| compound | case | method | remark | result |
|---|---|---|---|---|
| P63mc GaN containing 2.7×10²¹ cm⁻³ of Hg_Ga substitutional defects (6.25% of Ga sites) | non-SOC calculation, ordered array of neutral impurities, host at its undoped r2SCAN lattice constants | DFT-r2SCAN | not checked against measurements; the valence band edge is ill-defined | theoretical mean energy of the lowest minority-spin impurity band in the gap (above the valence band edge) 0.07 eV; theoretical bottom of the lowest minority-spin impurity band in the gap (above the valence band edge) -0.17 eV; theoretical top of the lowest minority-spin impurity band in the gap (above the valence band edge) 0.85 eV; filling of the lowest minority-spin impurity band in the gap 85 %; share on Hg of the lowest minority-spin impurity band in the gap 18 %; share on Hg's neighbors of the lowest minority-spin impurity band in the gap 47 % |
| 4H-SiC (P63mc) with Cd on 2.78% of the C sites (1.3×10²¹ cm⁻³) | periodic array of neutral dopants, site beside 4 Si (hexagonal), at the undoped r2SCAN lattice, site symmetry 3m, no spin-orbit coupling | LAK on r²SCAN geometries | not checked against measurements; another form is close in energy, and other methods may prefer it | theoretical mean energy of the lowest minority-spin impurity band in the gap (above the valence band edge) 1.83 eV; theoretical bottom of the lowest minority-spin impurity band in the gap (above the valence band edge) 1.69 eV; theoretical top of the lowest minority-spin impurity band in the gap (above the valence band edge) 1.88 eV; filling of the lowest minority-spin impurity band in the gap 100 %; share on Cd of the lowest minority-spin impurity band in the gap 30 %; share on Cd's neighbors of the lowest minority-spin impurity band in the gap 30 % |